DFT results

With HSE06+D3(BJ), we obtain for Hg substituting for In (site 1 of 3) in In3GaS4 in P3m1 (1 in 12) (remark: doubtful) a computed widest gap in the density of states around E<sub>F</sub> of 1.176 eV, a net magnetic moment of the simulation cell (spin only) of 0.500 μB and a maximum local spin moment of 0.044 μB. Calculations on a sheet of NbPtS<sub>4</sub> with WC yield a density of states within about 0.4 eV of the Fermi energy of 0.484 states/eV per atom. Calculations on a TiSiC<sub>2</sub>(11-20) slab in R3m (slab thickness = 9.6 Å) with HSE03 yield an ionization potential (IP) of 4.5 eV. Calculations on tellurium replacing bismuth in half-Heusler MgCuBi (1 of 8 replaced) with PBEsol yield a density of states within about 0.4 eV of the Fermi energy of 0.220 states/eV per atom. Calculations on MoOS in Cmmm with PBE yield an a of 6.902 Å, a b-axis length of 8.469 Å, a c of 2.969 Å, a D<sub>calc</sub> of 5.513 g/cm3, a mean NN distance of 2.136 Å and a smallest interatomic separation of 2.008 Å. Calculations on a sheet of SiAs with HSE06@PBE yield a computed band-gap energy of 2.4 eV. With PBE, we obtain for a RuCuAl<sub>4</sub>(11-20) slab in R-3m (slab thickness = 4.0 Å) a WF of 4.1 eV. With PBE+D3, we obtain for silver replacing gold (2-fold site) in Au<sub>2</sub>P<sub>3</sub> in C2/m (1 of 12 replaced) (remark: doubtful: it includes the strain energy of another functional's geometry) a substitution energy of 0.3 eV. With PBE, we obtain for the (010) surface of GeSiO4 in Pmn21 (17.3 Å film) (remark: doubtful: it includes the strain energy of another functional's geometry) a γ<sub>surf</sub> of 0.6 J m⁻². With PBE, we obtain for Mo<sub>5</sub>B<sub>2</sub>Si in Fmmm a density of states within about 0.4 eV of the Fermi energy of 0.609 states/eV per atom. With r2SCAN+D3(BJ), we obtain for In<sub>2</sub>AlGa<sub>2</sub>As<sub>4</sub>Sb in Cm (remark: doubtful: it includes the strain energy of another functional's geometry) a ΔE<sub>mix</sub> vs. Cm In<sub>2</sub>Ga<sub>3</sub>As<sub>4</sub>Sb and Cm In<sub>2</sub>Al<sub>3</sub>As<sub>4</sub>Sb of 0.145 meV atom⁻¹. With PBE, we obtain for a B1 MgO(0 0 1) slab (slab thickness = 17.0 Å) a mean NN distance of 2.121 Å, a z<sub>max</sub> − z<sub>min</sub> of the slab's atomic positions of 14.94 Å and a smallest interatomic separation of 2.106 Å. Calculations on the (11-20) surface of TiWCN in P3m1 (8.6 Å film) with PBEsol (remark: doubtful: it includes the strain energy of another functional's geometry) yield a γ<sub>surf</sub> of 3.5 J m⁻². Calculations on a sheet of ReAg2Cl6 in R-3 (2 layers) with rev-vdW-DF2 yield an ionization potential (IP) of 6.3 eV. Calculations on VWO<sub>4</sub> in Pc with WC yield a density of states within about 0.4 eV of the Fermi energy of 0.431 states/eV per atom, a spin polarization around the Fermi energy of 11.67 % and a maximum local spin moment of 1.305 μB. Calculations on a Ga<sub>2</sub>Al<sub>2</sub>P<sub>3</sub>As(0 1 0) slab in Cm (slab thickness = 3.9 Å) with PBE yield an EA of 3.7 eV. Calculations on the (001) surface of ZrHfO4 in P2/c (7.9 Å film) with PET-OMat-S+D3(BJ) (machine-learned potential) yield a γ<sub>surf</sub> of 1.4 J m⁻². As measured, bulk Si3N4 (c (cubic), Fd-3m) has a band gap of 4.8 eV. With PBE+D3, we obtain for a β-Si<sub>3</sub>N<sub>4</sub>(0001) slab (slab thickness = 7.2 Å) a computed direct band gap of 1.891 eV. Calculations on a neutral arsenic-on-indium antisite (site 1 of 2) in In<sub>3</sub>GaP<sub>2</sub>As<sub>2</sub> in Amm2 (32-site supercell, all Δμ = 0 relative to the elemental phases) with PBEsol yield an E<sub>f</sub> of 1.6 eV. With PBE, we obtain for Zn2Al5 in C2/m an a of 9.447 Å, a b-axis length of 2.883 Å, a c of 8.372 Å, a D<sub>calc</sub> of 3.889 g/cm3, a mean NN distance of 2.808 Å and a lattice parameter β (conventional cell) of 95.80 deg. Calculations on AuGaTe2 in P3m1 with LDA (remark: without LO-TO splitting) yield a maximum zone-center phonon frequency (no LO-TO splitting) of 210 cm-1. With AM05, we obtain for ScIn<sub>3</sub>O<sub>6</sub> in R3 (remark: doubtful: it includes the strain energy of another functional's geometry) a formation energy of -2.0 eV per atom. Calculations on a K<sub>2</sub>RhF<sub>6</sub>(10-10) slab in P-3m1 (slab thickness = 14.8 Å) with PBEsol yield a mean NN distance of 2.107 Å, a z<sub>max</sub> − z<sub>min</sub> of the slab's atomic positions of 13.06 Å and a smallest interatomic separation of 1.899 Å. With PBEsol, we obtain for chlorine replacing sulfur (next to 2 Pt and 1 Sn) in SnPtS<sub>2</sub>Se<sub>2</sub> in Imm2 (doped with 6.25% chlorine) a computed widest gap in the density of states around E<sub>F</sub> of 0.217 eV and a computed occupied-unoccupied gap of 0.000 eV. Calculations on a Mo<sub>3</sub>CrN<sub>4</sub>(11-20) slab in P-6m2 (slab thickness = 5.6 Å) with LDA (remark: doubtful) yield a WF of 4.7 eV. With LDA, we obtain for a neutral lattice vacancy in Pd in Fm-3m (supercell size: 27 atoms) (remark: doubtful) a density of states within about 0.4 eV of the Fermi energy of 1.522 states/eV per atom. With PBEsol, we obtain for a Mg<sub>3</sub>SSe<sub>2</sub>(11-20) slab in P3m1 (slab thickness = 8.3 Å) an EA of 3.4 eV. With PBEsol, we obtain for a neutral arsenic monovacancy (site 3 of 3) in Al<sub>2</sub>PAs in Cm (supercell size: 48 atoms) (remark: doubtful: the moment doesn't fit the electron count, so bands are partly filled on this k-mesh) a net magnetic moment of the simulation cell (spin only) of 0.834 μB and a maximum local spin moment of 0.043 μB. With PBE, we obtain for a Ni<sub>3</sub>Te<sub>2</sub>(0 1 0) slab in P2<sub>1</sub>/m (slab thickness = 3.8 Å) a density of states within about 0.2 eV of the Fermi energy of 0.885 states/eV per atom. Calculations on a CsCl-type LaHg(1 1 0) slab (slab thickness = 11.1 Å) with MACE-MPA-0 (machine-learned potential) yield a γ<sub>surf</sub> of 0.6 J m⁻². Experiment gives bulk BaS (NaCl structure, Fm-3m) a smallest direct gap of 3.94 eV (2 K, at X). With PBE0@PBE, we obtain for a rock salt BaS(1 1 0) slab in Fm-3m (slab thickness = 11.4 Å) a computed direct band gap of 3.324 eV. Calculations on a CoNi<sub>2</sub>Si<sub>6</sub>(10-10) slab in P-3m1 (slab thickness = 13.1 Å) with MACE-MPA-0 (machine-learned potential) yield a γ<sub>surf</sub> of 1.4 J m⁻².